r²SCAN shifted to the HSE06 gap run on Gd3NbO4S3 (Pna21) finished: E_onset (direct absorption, α = 1/μm) = 3.54 eV, computed E_onset − E_g = 0.13 eV, E_onset (direct absorption, α = 10/μm) = 3.65 eV, 589 nm absorption coefficient due to k-conserving transitions = 0.00 per μm, ideal solar conversion efficiency of a 0.5 micron thick PV cell without phonon-assisted absorption = 1.2 %
r²SCAN shifted to the HSE06 gap run on Ba₂C₄O₄N₄ (P1̄) finished: E_onset (direct absorption, α = 1/μm) = 5.86 eV, computed E_onset − E_g = 0.12 eV, E_onset (direct absorption, α = 10/μm) = 6.05 eV, 589 nm absorption coefficient due to k-conserving transitions = 0.00 per μm, ideal solar conversion efficiency of a 0.5 micron thick PV cell without phonon-assisted absorption = 0.0 %
r²SCAN+rVV10 shifted to the HSE06 gap run on C₁₆H₁₂FNO₃ (P1̄) finished: E_onset (direct absorption, α = 1/μm) = 3.53 eV, computed E_onset − E_g = 0.11 eV, E_onset (direct absorption, α = 10/μm) = 4.32 eV, 589 nm absorption coefficient due to k-conserving transitions = 0.00 per μm, ideal solar conversion efficiency of a 0.5 micron thick PV cell without phonon-assisted absorption = 0.6 %
r²SCAN shifted to the HSE06 gap run on MoCrBiNaO₈ (I4̄) finished: E_onset (direct absorption, α = 1/μm) = 3.15 eV, computed E_onset − E_g = 0.15 eV, E_onset (direct absorption, α = 10/μm) = 3.18 eV, 589 nm absorption coefficient due to k-conserving transitions = 0.00 per μm, ideal solar conversion efficiency of a 0.5 micron thick PV cell without phonon-assisted absorption = 2.9 %
r²SCAN+rVV10 shifted to the HSE06 gap run on C₇H₃NO₄Pb (P2₁/c) finished: E_onset (direct absorption, α = 1/μm) = 4.30 eV, computed E_onset − E_g = 0.21 eV, E_onset (direct absorption, α = 10/μm) = 4.46 eV, 589 nm absorption coefficient due to k-conserving transitions = 0.00 per μm, ideal solar conversion efficiency of a 0.5 micron thick PV cell without phonon-assisted absorption = 0.0 %
r²SCAN+rVV10 shifted to the HSE06 gap run on C2H14N6O6P2Zn (Fdd2) finished: E_onset (direct absorption, α = 1/μm) = 7.01 eV, computed E_onset − E_g = 0.31 eV, E_onset (direct absorption, α = 10/μm) = 7.23 eV, 589 nm absorption coefficient due to k-conserving transitions = 0.00 per μm, ideal solar conversion efficiency of a 0.5 micron thick PV cell without phonon-assisted absorption = 0.0 %
r²SCAN+rVV10 shifted to the HSE06 gap run on ThNa₄Se₄ (C2/m) finished: E_onset (direct absorption, α = 1/μm) = 3.07 eV, computed E_onset − E_g = 0.16 eV, E_onset (direct absorption, α = 10/μm) = 3.67 eV, 589 nm absorption coefficient due to k-conserving transitions = 0.00 per μm, ideal solar conversion efficiency of a 0.5 micron thick PV cell without phonon-assisted absorption = 3.7 %
r²SCAN+rVV10 shifted to the HSE06 gap run on C₃₅H₂₄N₂O₁₄Rh₂ (P1̄) finished: E_onset (direct absorption, α = 1/μm) = 2.82 eV, computed E_onset − E_g = 0.00 eV, E_onset (direct absorption, α = 10/μm) = 2.82 eV, 589 nm absorption coefficient due to k-conserving transitions = 0.00 per μm, ideal solar conversion efficiency of a 0.5 micron thick PV cell without phonon-assisted absorption = 6.2 %
r²SCAN+U shifted to the HSE06 gap run on K2NiMo2O8 (Cmce) finished: E_onset (direct absorption, α = 1/μm) = 4.78 eV, computed E_onset − E_g = 0.01 eV, E_onset (direct absorption, α = 10/μm) = 4.96 eV, 589 nm absorption coefficient due to k-conserving transitions = 0.00 per μm, ideal solar conversion efficiency of a 0.5 micron thick PV cell without phonon-assisted absorption = 0.0 %
r²SCAN+rVV10 shifted to the HSE06 gap run on C₅H₅Br₂N (Pca2₁) finished: E_onset (direct absorption, α = 1/μm) = 3.67 eV, computed E_onset − E_g = 0.09 eV, E_onset (direct absorption, α = 10/μm) = 3.92 eV, 589 nm absorption coefficient due to k-conserving transitions = 0.00 per μm, ideal solar conversion efficiency of a 0.5 micron thick PV cell without phonon-assisted absorption = 0.7 %
r²SCAN shifted to the HSE06 gap run on K₂Ga₂O₉P₂ (P1̄) finished: E_onset (direct absorption, α = 1/μm) = 6.46 eV, computed E_onset − E_g = 0.56 eV, E_onset (direct absorption, α = 10/μm) = 7.44 eV, 589 nm absorption coefficient due to k-conserving transitions = 0.00 per μm, ideal solar conversion efficiency of a 0.5 micron thick PV cell without phonon-assisted absorption = 0.0 %
r²SCAN shifted to the HSE06 gap run on YTmK₂O₄ (P2/m) (remark: 4f levels left out) finished: E_onset (direct absorption, α = 1/μm) = 5.88 eV, computed E_onset − E_g = 0.25 eV, E_onset (direct absorption, α = 10/μm) = 6.03 eV, 589 nm absorption coefficient due to k-conserving transitions = 0.00 per μm, ideal solar conversion efficiency of a 0.5 micron thick PV cell without phonon-assisted absorption = 0.0 %